DFT results

| Compound | Space group | Functional | Result |
|---|---|---|---|
| InZn<sub>2</sub>Mg<sub>8</sub> | C2/m | r2SCAN meta-GGA | magnitude of the In quadrupole coupling constant 100 MHz; position of the highest-frequency peak in the indium NQR spectrum 16.5 MHz |
| Al<sub>2</sub>CuPt<sub>2</sub>FeTi<sub>2</sub> | P-4m2 | r2SCAN meta-GGA | magnitude of the Al quadrupole coupling constant 1.73 MHz; position of the highest-frequency peak in the aluminum NQR spectrum 0.462 MHz |
| RuCoSe<sub>4</sub> | P2<sub>1</sub>/c | r2SCAN meta-GGA | magnitude of the Ru quadrupole coupling constant 45.2 MHz; position of the highest-frequency peak in the ruthenium NQR spectrum 12.8 MHz |
| Al<sub>2</sub>CaP<sub>2</sub> | P6<sub>3</sub>/mmc | r2SCAN meta-GGA | magnitude of the Al quadrupole coupling constant 9.78 MHz; position of the highest-frequency peak in the aluminum NQR spectrum 2.93 MHz; electric field gradient V<sub>zz</sub> at P -1.97 ×10²¹ V/m²; quadrupole asymmetry parameter for phosphorus 0.00 |
| AuNiLa | C2/m | r2SCAN meta-GGA | magnitude of the Ni quadrupole coupling constant 12.9 MHz; position of the highest-frequency peak in the nickel NQR spectrum 6.96 MHz |
| ordered Cs<sub>0.5</sub>Li<sub>0.5</sub>AcO<sub>2</sub> | Cmcm | r2SCAN meta-GGA | magnitude of the Li quadrupole coupling constant 0.188 MHz; position of the highest-frequency peak in the lithium NQR spectrum 0.103 MHz; electric field gradient V<sub>zz</sub> at Ac 15.0 ×10²¹ V/m²; quadrupole asymmetry parameter for actinium 0.79 |
| MnNbHf | I4mm | r2SCAN meta-GGA | magnitude of the Nb quadrupole coupling constant 36.2 MHz; position of the highest-frequency peak in the niobium NQR spectrum 6.03 MHz; electric field gradient V<sub>zz</sub> at Mn -0.49 ×10²¹ V/m²; quadrupole asymmetry parameter for manganese 0.00; magnitude of the Mn quadrupole coupling constant 3.92 MHz; position of the highest-frequency peak in the manganese NQR spectrum 1.18 MHz |
| MgRbSbS<sub>3</sub> | P2<sub>1</sub>/m | r²SCAN+rVV10 | magnitude of the Mg quadrupole coupling constant 3.33 MHz; position of the highest-frequency peak in the magnesium NQR spectrum 0.915 MHz; electric field gradient V<sub>zz</sub> at Sb -23.5 ×10²¹ V/m²; quadrupole asymmetry parameter for antimony 0.06; magnitude of the Sb quadrupole coupling constant 308 MHz; position of the highest-frequency peak in the antimony NQR spectrum 92.4 MHz |
| MnAg<sub>3</sub>Cl<sub>2</sub>F<sub>6</sub> | C2/m | r²SCAN+U | magnitude of the Cl quadrupole coupling constant 28.3 MHz; position of the highest-frequency peak in the chlorine NQR spectrum 14.4 MHz |
| Sr2Be2SnO6 | R-3m | r2SCAN meta-GGA | magnitude of the O quadrupole coupling constant 3.23 MHz; position of the highest-frequency peak in the oxygen NQR spectrum 0.919 MHz |
| Al<sub>2</sub>LiBr<sub>8</sub> | C2/m | r²SCAN+rVV10 | magnitude of the Al quadrupole coupling constant 1.74 MHz; position of the highest-frequency peak in the aluminum NQR spectrum 0.474 MHz |
| TiVWMo3 | P21/m | r2SCAN meta-GGA | magnitude of the V quadrupole coupling constant 0.508 MHz; position of the highest-frequency peak in the vanadium NQR spectrum 0.109 MHz; electric field gradient V<sub>zz</sub> at W 7.32 ×10²¹ V/m²; quadrupole asymmetry parameter for tungsten 0.49 |
| ZnIrSr | Imma | r2SCAN meta-GGA | magnitude of the Zn quadrupole coupling constant 25.7 MHz; position of the highest-frequency peak in the zinc NQR spectrum 6.87 MHz |
| In<sub>2</sub>ZnPd<sub>8</sub> | C2/m | r2SCAN meta-GGA | magnitude of the In quadrupole coupling constant 90.5 MHz; position of the highest-frequency peak in the indium NQR spectrum 14.9 MHz |
| Ga<sub>2</sub>InAu | P2<sub>1</sub>/m | r2SCAN meta-GGA | magnitude of the Ga quadrupole coupling constant 24.9 MHz; position of the highest-frequency peak in the gallium NQR spectrum 12.8 MHz |
| La2Ni2In3 | C2/m | r2SCAN meta-GGA | magnitude of the Ni quadrupole coupling constant 8.75 MHz; position of the highest-frequency peak in the nickel NQR spectrum 5.04 MHz |